Computed values

optB88-vdW//rev-vdW-DF2 gives the reaction Mo(PhEt)2* → Mo(cyclo[C(CHCH3)CHCHCHCHCH])(PhEt)* + H* on Mo(321) precovered with 7.8 O per nm² (1.67 nm² cell, PhEt: ethylbenzene) (remark: the same calculation in rev-vdW-DF2 missed its lab check on clean surfaces' barriers; it binds differently on the clean surface) a change in apparent activation energy relative to the clean surface, both measured from the gas phase of 3.21 eV. r2SCAN-D4//ωB97X-D3(BJ) predicts that the gas-phase reaction between TaF5 and SiHCl yielding the insertion product Ta(SiHClF)F4 (remark: the same calculation in ωB97M-V missed its lab check on transition metals' reaction enthalpies) has a 298 K reaction enthalpy of -155.2 kJ/mol. r2SCAN+rVV10 gives S adsorbed on clean W(110), coverage 14.2 nm⁻² (lateral cell area of 0.85 nm²) (remark: a rebuilt layer, which a real surface needn't reach) a number of cleaved back bonds in the supercell of 6. HSE06 on r2SCAN geometries predicts that an O atom (bonded to 3 In and 1 Zn; 2.71 Å from the defect) at an O vacancy (charge +2; the missing O was bonded to 2 In and 2 Zn; nearest metals In at 2.2 Å, Zn at 2.5 Å, Zn at 2.5 Å, Zn at 2.9 Å and Zn at 3.2 Å) in non-crystalline In–Ga–Zn oxide with [In]:[Ga]:[Zn] = 5:1:6 (remark: such values missed their lab check; a learned potential made the glass; includes a lasting rearrangement of the glass) has a NQCC C_Q for ¹⁷O of 2.58 MHz. HSE06 ΔSCF on r2SCAN geometries predicts that a Ga atom (neighbours O at 1.84, 1.84 and 1.85 Å; H at 1.62 Å; nearest metal Ga at 3.11 Å; 1.62 Å from the defect) at an O vacancy holding one H (charge +1; as H on metal; the missing O was bonded to 1 In and 2 Ga; nearest metals Ga at 1.8 Å, In at 2.2 Å, Ga at 2.5 Å, Ga at 3.4 Å and Ga at 3.8 Å) in amorphous In-Ga-Zn oxide (In:Ga:Zn = 2:3:1) (remark: not checked against measurements; a learned potential made the glass; without the cell's charged background, about 0.2 eV higher per unit of positive charge) has a XPS chemical shift ΔEb of the Ga 2p level relative to its mean in the defect-free film of -0.20 eV. TASK predicts that V_N + H near the Al2O3/Al0.25Ga0.75N(0001) interface (d = 1.5 Å into Al0.25Ga0.75N, interface 1: Ga-polar Al0.25Ga0.75N(0001)/Al2O3) (remark: one site in one model; the passivant doesn't stay bonded at the defect; includes a wider rearrangement of the stack; its depth differs with its charge; the same calculation in HSE06 missed its lab check) has a defect transition level (+4/+2) above EV of Al0.25Ga0.75N of 1.75 eV and a defect transition level (+2/0) above EV of Al0.25Ga0.75N of 1.95 eV. RPBE ΔSCF on r2SCAN+rVV10 geometries predicts that a surface Ir atom (bonded to 9 Ir, and to F of the adsorbate; level with the adsorbate-free surface's top heavy atom; one of 2 alike) beside intact adsorbed TaF5 on Ir(111) (clean surface) (adsorbed at an areal density of 0.98/nm²) (remark: its lab check passed, but had no case like this) has a binding energy of the Ir 4f7/2 photoemission line (zero at the Fermi level, calibrated using one measured line) of 60.60 eV and an iridium 4f7/2 core-electron binding energy shift (ΔCEBE) from the same level in the substrate of -0.20 eV. rev-vdW-DF2 predicts that solid Cr(C20H30Si) (C20H30Si has SMILES Cc1c(C)c(C)[c-]([Si](C)(C)[c-]2c(C)c(C)c(C)c2C)c1C) (4 formula units per primitive cell of the P-1 molecular crystal) has a calculated density of 1.311 g/cm3. LAK on r2SCAN geometries predicts that an O atom (bonded to 2 In and 1 Ga; to 3 In and 1 Ga without the defect; 3.52 Å from the defect) at interstitial H (charge -1; as a hydroxyl; nearest metals Ga at 2.3 Å, In at 2.4 Å, In at 2.5 Å, In at 2.7 Å and In at 2.8 Å) in non-crystalline In-Ga oxide of metal composition In:Ga = 2:1 (remark: such values missed their lab check; a learned potential made the glass; it may ionize in a larger cell; metals trap two of the electrons, and in HSE06 such forms are almost never as stable as charge +1) has a NQCC C_Q for ¹⁷O of 4.63 MHz. rev-vdW-DF2 predicts that the band of the symmetric N-H stretch of NH2 bonded to Ge (one mode per cell) at the reacting site after the step NH3(g) → NH2* + H* (at neighbouring atoms of two dimers in one row (bare Ge and bare Ge)) on silicon (001) (clean, 2x1 reconstruction) (lateral cell size 2.4 nm²) (remark: the product may have lower forms) has a harm. freq. of 3344 cm^-1. RPBE//rev-vdW-DF2 predicts that SiH2Cl adsorbed on the Si-terminated NiSi2(111) surface pre-covered by 15.6 Ni nm⁻² (simulation cell of 1.15 nm² in the surface plane) (remark: the same calculation in rev-vdW-DF2 missed its lab check on clean surfaces) has a reaction energy to form it from the gases SiH4, HCl and H2 of -1.75 eV and a ΔΔE_ads vs. clean surface (positive = weaker binding) of -0.79 eV. HSE06 on r2SCAN geometries predicts that an O atom (bonded to 2 Ga and 1 Zn; to 1 Ga and 2 Zn without the defect; 2.75 Å from the defect) at an O vacancy holding one H (charge +1; as H on metal; the missing O was bonded to 2 Ga and 1 Zn; nearest metals Zn at 1.9 Å, Ga at 2.0 Å, Ga at 2.4 Å, Zn at 3.2 Å and Ga at 3.3 Å) in non-crystalline Ga-Zn oxide of metal composition Ga:Zn = 1:2 (remark: such values missed their lab check; a learned potential made the glass) has a NQCC C_Q for ¹⁷O of -3.42 MHz.